DFT results

* amorphous InGaZnO4 (cooled at 270 K/ps), In atom (bonded to 6 O; 3.47 Å from the defect) at interstitial H (charge +1; as a hydroxyl; nearest metals Ga at 2.3 Å, Zn at 2.5 Å, Zn at 2.7 Å, In at 2.8 Å and In at 3.5 Å): LAK on r2SCAN geometries (remark: such values missed their lab check, which had only other elements; a learned potential made the glass; includes a lasting rearrangement of the glass) C_Q(¹¹⁵In) 200 MHz